crystal & symmetry & method & result \\
\hline
LaPtSiN & P4/nmm & r2SCAN meta-GGA & principal EFG component V$_{zz}$ at the N site -1.05 ×10²¹ V/m²; asymmetry parameter η of the N EFG tensor 0.00; unsigned quadrupole coupling constant (QCC) of N 0.521 MHz; highest NQR transition frequency for N 0.391 MHz \\
Y3Co2Ge4 & C2/m & r2SCAN meta-GGA & principal EFG component V$_{zz}$ at the Co site 3.94 ×10²¹ V/m²; asymmetry parameter η of the Co EFG tensor 0.88; unsigned quadrupole coupling constant (QCC) of Co 40.0 MHz; highest NQR transition frequency for Co 7.86 MHz \\
Ac$_{2}$TiP$_{2}$N$_{6}$ & R-3m & r2SCAN meta-GGA & principal EFG component V$_{zz}$ at the P site -1.80 ×10²¹ V/m²; asymmetry parameter η of the P EFG tensor 0.00; principal EFG component V$_{zz}$ at the N site 1.92 ×10²¹ V/m²; asymmetry parameter η of the N EFG tensor 0.64; unsigned quadrupole coupling constant (QCC) of N 0.947 MHz; highest NQR transition frequency for N 0.861 MHz \\
C$_{6}$H$_{12}$CaCoO$_{12}$ & C2/c & r²SCAN+U+rVV10 & principal EFG component V$_{zz}$ at the Ca site -1.73 ×10²¹ V/m²; asymmetry parameter η of the Ca EFG tensor 0.36; unsigned quadrupole coupling constant (QCC) of Ca 1.71 MHz; highest NQR transition frequency for Ca 0.361 MHz; principal EFG component V$_{zz}$ at the Co site -10.7 ×10²¹ V/m²; asymmetry parameter η of the Co EFG tensor 0.84 \\
LaYUO6 & P-31c & r2SCAN meta-GGA & principal EFG component V$_{zz}$ at the La site 5.39 ×10²¹ V/m²; asymmetry parameter η of the La EFG tensor 0.00; unsigned quadrupole coupling constant (QCC) of La 26.9 MHz; highest NQR transition frequency for La 5.76 MHz; principal EFG component V$_{zz}$ at the Y site 8.60 ×10²¹ V/m²; asymmetry parameter η of the Y EFG tensor 0.00 \\
W$_{2}$MoTe$_{4}$S$_{2}$ & P3m1 & r²SCAN+rVV10 & principal EFG component V$_{zz}$ at the Mo site -4.08 ×10²¹ V/m²; asymmetry parameter η of the Mo EFG tensor 0.00; unsigned quadrupole coupling constant (QCC) of Mo 2.17 MHz; highest NQR transition frequency for Mo 0.651 MHz \\
Rb$_{2}$UHfO$_{6}$ & Fm-3m & r2SCAN meta-GGA & principal EFG component V$_{zz}$ at the Rb site 0.00 ×10²¹ V/m²; principal EFG component V$_{zz}$ at the U site 0.00 ×10²¹ V/m²; principal EFG component V$_{zz}$ at the Hf site 0.00 ×10²¹ V/m²; principal EFG component V$_{zz}$ at the O site 2.46 ×10²¹ V/m²; asymmetry parameter η of the O EFG tensor 0.00; unsigned quadrupole coupling constant (QCC) of O 1.52 MHz \\
LaAgZnGe2 & I-4m2 & r2SCAN meta-GGA & principal EFG component V$_{zz}$ at the Zn site -2.36 ×10²¹ V/m²; asymmetry parameter η of the Zn EFG tensor 0.00; unsigned quadrupole coupling constant (QCC) of Zn 6.96 MHz; highest NQR transition frequency for Zn 2.09 MHz; principal EFG component V$_{zz}$ at the Ge site 9.17 ×10²¹ V/m²; asymmetry parameter η of the Ge EFG tensor 0.40 \\
Y$_{3}$SiTe$_{2}$ & C2/c & r²SCAN+rVV10 & principal EFG component V$_{zz}$ at the Si site -0.76 ×10²¹ V/m²; asymmetry parameter η of the Si EFG tensor 0.15 \\
MgAu2HF11 & P21/c & r²SCAN+rVV10 & principal EFG component V$_{zz}$ at the Mg site -0.34 ×10²¹ V/m²; asymmetry parameter η of the Mg EFG tensor 0.30; unsigned quadrupole coupling constant (QCC) of Mg 1.62 MHz; highest NQR transition frequency for Mg 0.476 MHz; principal EFG component V$_{zz}$ at the H site 2.54 ×10²¹ V/m²; asymmetry parameter η of the H EFG tensor 0.02 \\
La$_{2}$IrPdAg & P4/nmm & r2SCAN meta-GGA & principal EFG component V$_{zz}$ at the Pd site -12.5 ×10²¹ V/m²; asymmetry parameter η of the Pd EFG tensor 0.00; unsigned quadrupole coupling constant (QCC) of Pd 200 MHz; highest NQR transition frequency for Pd 59.9 MHz; principal EFG component V$_{zz}$ at the Ag site 3.84 ×10²¹ V/m²; asymmetry parameter η of the Ag EFG tensor 0.00 \\
SrFe$_{2}$F$_{6}$ & C2/m & r²SCAN+U & principal EFG component V$_{zz}$ at the Sr site -2.19 ×10²¹ V/m²; asymmetry parameter η of the Sr EFG tensor 0.23; unsigned quadrupole coupling constant (QCC) of Sr 16.2 MHz; highest NQR transition frequency for Sr 2.68 MHz; principal EFG component V$_{zz}$ at the Fe site 17.9 ×10²¹ V/m²; asymmetry parameter η of the Fe EFG tensor 0.09 \\
Rb$_{3}$PaGe$_{2}$O$_{8}$ & P-3m1 & r2SCAN meta-GGA & principal EFG component V$_{zz}$ at the Pa site 6.12 ×10²¹ V/m²; asymmetry parameter η of the Pa EFG tensor 0.00; principal EFG component V$_{zz}$ at the Ge site -10.7 ×10²¹ V/m²; asymmetry parameter η of the Ge EFG tensor 0.00; unsigned quadrupole coupling constant (QCC) of Ge 50.5 MHz; highest NQR transition frequency for Ge 8.42 MHz \\
NiCoO$_{3}$ & P-1 & r²SCAN+U & principal EFG component V$_{zz}$ at the Ni site 1.21 ×10²¹ V/m²; asymmetry parameter η of the Ni EFG tensor 0.46; unsigned quadrupole coupling constant (QCC) of Ni 4.76 MHz; highest NQR transition frequency for Ni 2.46 MHz; principal EFG component V$_{zz}$ at the Co site -15.1 ×10²¹ V/m²; asymmetry parameter η of the Co EFG tensor 0.09 \\
RhIr$_{2}$Ga$_{4}$ & I4/mmm & r2SCAN meta-GGA & principal EFG component V$_{zz}$ at the Rh site 4.82 ×10²¹ V/m²; asymmetry parameter η of the Rh EFG tensor 0.00; principal EFG component V$_{zz}$ at the Ga site 9.60 ×10²¹ V/m²; asymmetry parameter η of the Ga EFG tensor 0.32; unsigned quadrupole coupling constant (QCC) of Ga 39.7 MHz; highest NQR transition frequency for Ga 20.2 MHz \\
Y$_{6}$Zn$_{5}$In & Immm & r2SCAN meta-GGA & principal EFG component V$_{zz}$ at the In site -1.17 ×10²¹ V/m²; asymmetry parameter η of the In EFG tensor 0.30; unsigned quadrupole coupling constant (QCC) of In 21.9 MHz; highest NQR transition frequency for In 3.63 MHz \\